* slab model of the orthorhombic Pca21 Hf0.5Zr0.5O2 (011) surface (free-standing, 8 cation layers), polar axis along c, alternating Hf and Zr planes, 3 H2O adsorbed on each surface and 1 H⁺ transferred from the positive to the negative surface per 37 Å² cell: r²SCAN+rVV10 (remark: not checked against measurements; sensitive to the arrangement of H; the k-mesh can miss a band edge) ionisation potential at the positive polar surface 6.46 eV, ionisation energy at the polarisation's negative face 5.62 eV, electron affinity E_vac − EC on the side with positive bound polarization charge 1.92 eV, P− surface electron affinity 1.09 eV, theoretical band gap (counting any surface states) 4.53 eV
* slab model of the orthorhombic Pca21 HfO2 (011) surface (free-standing, 8 cation layers), polar c direction, ε∥ = -1.5% (biaxial), each 36 Å² cell carrying 1 extra OH⁻ on its positive surface and 1 extra H⁺ on its negative surface: one-shot HSE06 on r²SCAN+rVV10 orbitals and geometries (remark: this method missed its lab check; sensitive to the arrangement of H; the k-mesh can miss a band edge) IP (bulk VBM, P⁺ surface) 8.08 eV, ionisation potential from the bulk valence band maximum at the negatively polarised face 7.12 eV
* freestanding ZrO2 membrane with (-101) faces and 8 cation layers, derived from the monoclinic P21/c polymorph, clean surface: one-shot HSE06 on r²SCAN+rVV10 orbitals and geometries (remark: this method missed its lab check; the k-mesh can miss a band edge) E_vac − E_VBM(bulk) averaged over both surfaces 7.41 eV
* 6-cation-layer brookite TiO2(001) slab in vacuum, hkl for a 9.2 × 5.4 × 5.1 Å cell, ε_biax = +2%, bare: r²SCAN+rVV10 (remark: not checked against measurements; the k-mesh can miss a band edge) ionization energy averaged over both surfaces 7.55 eV, mean electron affinity of the two faces 4.70 eV, theoretical band gap (counting any surface states) 2.85 eV